Calculated properties

W on Ga's site with added F near the interface of amorphous SiO2 on amorphous InGaZnO4 (model 2), 6.8 Å into the amorphous InGaZnO4 from interface 1 by HSE06 (remark: one site in one model; includes a wider rearrangement of the stack; not checked against measurements) -> passivation reaction energy (negative if exothermic) exchanging atoms with F2 molecules (Fermi level at mid-gap of amorphous InGaZnO4) -2.10 eV, passivation reaction energy (negative if exothermic) from HF, releasing 1/2 H2 (Fermi level at mid-gap of amorphous InGaZnO4) 0.80 eV
Sn on Ga's site with added F near the interface of amorphous Al2O3 on amorphous InGaZnO4, 6.9 Å into the amorphous InGaZnO4 from interface 1 by r²SCAN (remark: one site in one model; includes a wider rearrangement of the stack; not checked against measurements) -> passivation reaction energy (negative if exothermic) exchanging atoms with F2 molecules (Fermi level at mid-gap of amorphous InGaZnO4) -2.23 eV, passivation reaction energy (negative if exothermic) from HF, releasing 1/2 H2 (Fermi level at mid-gap of amorphous InGaZnO4) 0.58 eV